{"compound": "bilayer ZrSe3", "method": "r²SCAN+rVV10", "remark": "this method failed a lab check: work of separation", "work of separation [J/m²]": 0.325}
{"compound": "AuTi–a-ZrO2 interface", "method": "DFT-r2SCAN", "remark": "a learned potential made the glass", "work function of the parted electrode [eV]": 3.71, "unrelaxed work of separation [J/m²]": 2.93}
{"compound": "MgAl2O4(100) on an AgAlS2(101) substrate", "method": "r²SCAN+rVV10 with HSE06 band edges", "valence offset (film less substrate) [eV]": -2.81, "conduction offset (film less substrate) [eV]": 1.27}
{"compound": "Ba4Sb2O(001) on a Ge2ON2(110) substrate", "method": "r²SCAN+rVV10 with HSE06 band edges", "valence offset (film less substrate) [eV]": 3.52, "conduction offset (film less substrate) [eV]": 0.0166}
{"compound": "triclinic LiGeSe2", "space_group": "P-1", "method": "DFT-r2SCAN", "bulk modulus [GPa]": 22}
{"compound": "CsAuCl3(001) on a TaON(100) substrate", "method": "r²SCAN+rVV10 with HSE06 band edges", "valence offset (film less substrate) [eV]": 1.97, "conduction offset (film less substrate) [eV]": -0.272}
{"compound": "IrGe4(10-11)/SrSe(100) Schottky contact", "method": "r²SCAN+rVV10 with HSE06 band edges", "remark": "this method failed a lab check: a barrier's change between two metals on one substrate", "electron barrier [eV]": 1.36, "hole barrier [eV]": 1.58}
{"compound": "ZnSe(110) on a B(11-20) substrate", "method": "r²SCAN+rVV10 with HSE06 band edges", "valence offset (film less substrate) [eV]": -1.18, "conduction offset (film less substrate) [eV]": -0.886}
{"compound": "PtAl(100) deposited on tetragonal ZrO2(001)", "method": "r²SCAN+rVV10", "remark": "this method failed a lab check: work of separation", "work of separation [J/m²]": 1.76}
{"compound": "Rh(111) on top of MgTiO3(0001) (ilmenite structure)", "method": "r²SCAN+rVV10", "spacing [Å]": 2.22}
{"compound": "NiTe2 contact to antimonene monolayer", "method": "r²SCAN+rVV10 with HSE06 band edges", "remark": "this method failed a lab check: a barrier's change between two contacts, against spectra", "electron barrier [eV]": 0.834, "hole barrier [eV]": 0.635}
{"compound": "KBr(100) deposited on BaSnO3(100)", "method": "r²SCAN+rVV10", "work of separation [J/m²]": 0.430, "shortest distance across [Å]": 2.79, "interface dipole [eV]": -0.714}
{"compound": "TiGe2(111)/GdNbO4(110) Schottky contact, fit 2", "method": "r²SCAN+rVV10 with HSE06 band edges", "remark": "this method failed a lab check: a barrier's change between two metals on one substrate; 4f levels left out", "electron barrier [eV]": 2.01, "hole barrier [eV]": 3.18}
{"compound": "Ag(100)/PbTe(100) Schottky contact", "method": "r²SCAN+rVV10 with HSE06 band edges", "remark": "this method failed a lab check: a barrier's change between two metals on one substrate", "hole barrier [eV]": 0.756}
{"compound": "monoclinic HfO2(10-1) on a Sr3SiO5(100) substrate, fit 2", "method": "r²SCAN+rVV10 with HSE06 band edges", "valence offset (film less substrate) [eV]": -1.10, "conduction offset (film less substrate) [eV]": -1.05}
{"compound": "P-6m2 MoP(10-10) on Im-3m Ta(100), fit 3", "method": "r²SCAN+rVV10", "work of separation [J/m²]": 4.81, "shortest distance across [Å]": 2.49, "contact potential [eV]": 1.46}